First-principles data

We ran DFT (r2SCAN) on MgB₂H₈ (P4₂nm, #102) and found that its formation energy is -0.22 eV per atom. When a sheet of InSbTe3 (R3m) (1 layer) is calculated with DFT-LDA, the calculated band gap is 0.23 eV. When Pt4SSe7 (Pm) is calculated with DFT-LDA, the density of states within about 0.4 eV of the Fermi level is 0.251 states/eV per atom. When the (010) face of ordered Mg₀.₆Cd₀.₄O (Immm, #71) (8.9 Å film) is calculated with HSE06@PBE, the ionization potential is 6.25 eV. We ran PET-OMat-S (machine-learned potential) on WAu₃ (Fm-3m, #225) and found that its volume is 17.3 Å³ per atom. When the (110) surface of InBi (F-43m) (9.5 Å film) is calculated with DFT-LDA, the ionization potential is 4.37 eV. We ran DFT (r2SCAN) on Be2GaTi3 (P-3m1) and found that its volume is 13.7 Å³ per atom. When La₂BiAlO₆ (R-3, #148) is calculated with DFT (PBE), the density is 7.156 g/cm³, the mean distance to the nearest neighbour is 2.084 Å, the lattice constant a is 5.958 Å, the lattice constant c is 13.81 Å and the mean distance from La to its 6 nearest neighbours is 2.504 Å. When alpha-tin is calculated with DFT (PBEsol), the density of states within about 0.4 eV of the Fermi level is 0.102 states/eV per atom and the highest zone-centre vibration of the computed cell is 176.1 cm⁻¹. We ran SevenNet-0 (machine-learned potential) on S replacing Te (S_Te) in cubic rubidium telluride (1 in 8) and found that its substitution energy is 0.21 eV. When the (11-20) surface of ScAuGe (P63mc) (4.3 Å film) is calculated with rev-vdW-DF2 (remark: doubtful: it includes the strain energy of another functional's geometry), the surface energy is 1.34 J/m². We ran DFT (r2SCAN) on Sb replacing Sn (Sb_Sn) in Heusler TiFe₂Sn (1 in 8) (remark: doubtful) and found that its spin polarisation near the Fermi level is -42.23 %. When Ca₃CdN₂I₂ (Cmm2, #35) is calculated with PET-OMat-S (machine-learned potential), the bulk modulus is 31 GPa. We ran DFT (PBEsol) on the (110) face of ThGeO₄ (thorium germanate) (I4₁/amd, #141) (12.8 Å film) and found that its electron affinity is 3.63 eV. When a neutral F interstitial in Ge3N4 (I-43d) (28-atom cell, from the pure elements) is calculated with LAK (remark: doubtful: it includes the strain energy of another functional's geometry), the formation energy is 1.41 eV. When the (010) surface of Ni2GeSi (Pmc21) (11.5 Å film) is calculated with RPBE, the density of states within about 0.2 eV of the Fermi level is 0.504 states/eV per atom. We ran DFT (PBEsol) on P replacing As (P_As) in Nb₆AlAs (Pm-3, #200) (1 in 4) and found that its density of states within about 0.4 eV of the Fermi level is 0.967 states/eV per atom. We ran PET-OMat-S (machine-learned potential) on HfTiAg (I4mm, #107) and found that its bulk modulus is 105 GPa. When the (010) face of TaNbSe₃ (P2₁/m, #11) (3.4 Å film) is calculated with DFT (PBE), the density of states within about 0.2 eV of the Fermi level is 0.776 states/eV per atom. When the (001) face of ordered Hf₀.₅Ti₀.₅O₂ (P2₁, #4) (10.2 Å film) is calculated with DFT (PBEsol), the ionization potential is 4.18 eV. When the (11-20) surface of Mg2HgZnTe4 (R3m) (11.4 Å film) is calculated with RPBE, the electron affinity is 3.57 eV. We ran DFT (r2SCAN) on a neutral Nb monovacancy (V_Nb) in TaNbCN (R3m, #160) (28-atom cell) and found that its mean outward shift of the defect site's first shell of neighbours is 0.055 Å and its largest shift of a host atom is 0.158 Å. We ran DFT (PBEsol) on CoPtGeSi (P2₁, #4) and found that its density of states within about 0.2 eV of the Fermi level is 0.537 states/eV per atom. We ran DFT (PBEsol) on the (11-20) face of ordered TaAs₀.₅P₀.₅ (P-6m2, #187) (6.6 Å film) and found that its mean distance to the nearest neighbour is 2.482 Å, its distance between the film's outermost nuclei is 5.617 Å and its shortest distance between two atoms is 2.432 Å. When In3GaSe4 (P3m1) is calculated with PBE0@PBE, the calculated widest gap near the Fermi level is 1.630 eV and the calculated gap between filled and empty levels is 1.630 eV. When the (11-20) face of CdHgZn₃S₅ (R3m, #160) (7.8 Å film) is calculated with DFT (PBEsol), the calculated smallest direct gap is 1.777 eV. When the (0001) surface of Mg2Pt3O8 (R-3m) (4.8 Å film) is calculated with HSE06@PBE, the ionization potential is 5.72 eV. When a neutral Ge monovacancy (V_Ge) in tetragonal germanium dioxide (24-atom cell) is calculated with mBJ, the net spin moment of the cell is 4 μB and the largest spin moment on one atom is 0.644 μB. When a neutral Ti-on-W antisite defect (Ti_W) in WTiO₄ (Pnc2, #30) (24-atom cell) is calculated with DFT (r2SCAN), the density of states within about 0.4 eV of the Fermi level is 0.457 states/eV per atom. When the (11-20) face of PdZn (R-3m, #166) (8.5 Å film) is calculated with DFT-LDA, the surface energy is 1.70 J/m². We ran optB86b-vdW on the (010) face of PdNiGe₂ (Pmn2₁, #31) (16.7 Å film) and found that its calculated band gap is 0.00 eV. When the (010) surface of InGaSb2 (Cm) (8.6 Å film) is calculated with DFT (PBEsol), the mean distance to the nearest neighbour is 2.782 Å, the distance between the film's outermost nuclei is 6.399 Å and the shortest distance between two atoms is 2.679 Å.